Task: estimate the HSE06 hybrid DFT result for ReNi5Al (space group P4/mmm).
Answer: formation energy 0.11 eV per atom

Q: What does r2SCAN+D3(BJ) give for Hf2NbTe6 (space group P-31m) (P-31m order with 33% unlike pairs)?
A: The formation energy is -0.80 eV per atom.

Task: estimate the MS2 result for TiRuPt2Si5 (space group P3m1) (remark: doubtful: it includes the strain energy of another functional's geometry).
Answer: formation energy -0.38 eV per atom

Task: estimate the r2SCAN+D3(BJ) result for NbMo3S2Se6 (space group P-6m2).
Answer: formation energy -0.86 eV per atom

Q: What does HSE06 hybrid DFT give for Co2AgCu (space group I-4m2) (remark: doubtful: it includes the strain energy of another functional's geometry)?
A: The formation energy is 0.11 eV per atom.

Task: estimate the RPA@r2SCAN result for NiPdSi (space group P4/nmm).
Answer: formation energy -0.40 eV per atom

Task: estimate the WC result for Sr2AgO2I (space group R-3m).
Answer: formation energy -1.94 eV per atom

Q: What does HSE06 hybrid DFT give for Sc3Y2Al2N7 (space group R3m)?
A: The formation energy is -1.65 eV per atom.

Task: estimate the MACE-MPA-0 (machine-learned potential) result for Ag2Mn2TiSe6 (space group P-31m).
Answer: formation energy -0.50 eV per atom

Task: estimate the PET-MAD-S 1.6 (machine-learned potential) result for BaCuTe2 (space group P4/nmm).
Answer: formation energy -1.10 eV per atom

Task: estimate the OFR2 result for VCr7 (space group P4/mmm).
Answer: formation energy -0.01 eV per atom

Task: estimate the DFT (PBEsol) result for TaTiNi2 (space group P4/mmm).
Answer: formation energy -0.22 eV per atom